DFT results

a-HfO₂ (6.7 OH/nm²) bearing O-MoO₂Br* from O-H* + MoO₂Br₂ → O-MoO₂Br* + HBr, H2 adsorbed, 1.19 nm² cell
functional: r²SCAN+rVV10
remark: one patch of a glass that a learned potential made
adsorption-induced change in cell dipole moment, positive with the positive end outward: 0.02 e Å
ZPE correction to the adsorption energy: 0.06 eV
ΔS_ads^harm at 250 °C, 1 bar: -78 J/(mol K)

hydroxylated monoclinic ZrO2(-111), with 4.5 bridging OH per nm², carrying the product of Ru(acac)2(CO)2 → Ru(acac)(CO)2* + acac*, H2 adsorbed, 1.33 nm² cell
functional: r²SCAN+rVV10
remark: the precursor's own reaction is doubtful
adsorption-induced change in cell dipole moment, positive with the positive end outward: -0.02 e Å
ZPE correction to the adsorption energy: 0.05 eV
ΔS_ads^harm at 250 °C, 1 bar: -71 J/(mol K)

bare Ru(0001), H2O adsorbed on a full inhibitor layer of 1-hexyne (bound by BuCCH → C6H9* + ½ H2; 6.3 per nm²), 1.57 nm² cell
functional: r²SCAN+rVV10
adsorption-induced change in cell dipole moment, positive with the positive end outward: -0.04 e Å
adsorption-induced work function change: 0.05 eV
ZPE correction to the adsorption energy: 0.03 eV
ΔS_ads^harm at 250 °C, 1 bar: -88 J/(mol K)

AlN(0001), with NH2 on three in four of the top Al atoms and NH3 on the rest, carrying the product of N-H* + MoO2(acac)2 → N-MoO(OH)(acac)2*, H2 adsorbed, 1.00 nm² cell
functional: r²SCAN+rVV10
remark: the polar slab has an unscreened field; the precursor's own reaction is doubtful; the reference surface relaxed to a lower form
adsorption-induced change in cell dipole moment, positive with the positive end outward: 0.00 e Å
ZPE correction to the adsorption energy: 0.07 eV
ΔS_ads^harm at 250 °C, 1 bar: -83 J/(mol K)

clean TiN(100) surface, H2 adsorbed on a full inhibitor layer of pivalic acid (bound by tBuCOOH → C5H9O2* + ½ H2; 3.9 per nm²), 1.78 nm² cell
functional: r²SCAN+rVV10
remark: the reference surface relaxed to a lower form
adsorption-induced change in cell dipole moment, positive with the positive end outward: 0.02 e Å
adsorption-induced work function change: -0.03 eV
ZPE correction to the adsorption energy: 0.12 eV
ΔS_ads^harm at 250 °C, 1 bar: -98 J/(mol K)

amorphous MoO₃ with an OH density of 4.1 nm⁻², as a model of native Mo oxide, H2 adsorbed on a full inhibitor layer of 3-hexyne (bound by hexyne + H* → C6H11*; 2.7 per nm²), 1.46 nm² cell
functional: r²SCAN+rVV10
remark: one patch of a glass that a learned potential made
adsorption-induced change in cell dipole moment, positive with the positive end outward: -0.01 e Å
ZPE correction to the adsorption energy: 0.08 eV
ΔS_ads^harm at 250 °C, 1 bar: -92 J/(mol K)

Si₀.₅Ge₀.₅(100)-(2×1):H (1 H per dimer atom), (cyclopentadienyl)tris(dimethylamido)hafnium adsorbed, 1.22 nm² cell
functional: r²SCAN+rVV10
remark: one random arrangement of the alloy
adsorption-induced change in cell dipole moment, positive with the positive end outward: 0.17 e Å
ZPE correction to the adsorption energy: 0.02 eV
ΔS_ads^harm at 250 °C, 1 bar: -212 J/(mol K)

amorphous Si3N4 with 4.3 NH2 and 4.3 NH per nm², carrying the product of N-H* + Ru(cymene)(chd) → N-Ru(cymene)(chd·H)*, H2 adsorbed, 1.16 nm² cell
functional: r²SCAN+rVV10
remark: one patch of a glass that a learned potential made; the reference surface relaxed to a lower form; the slab has a lower form
adsorption-induced change in cell dipole moment, positive with the positive end outward: -0.02 e Å
ZPE correction to the adsorption energy: 0.09 eV
ΔS_ads^harm at 250 °C, 1 bar: -93 J/(mol K)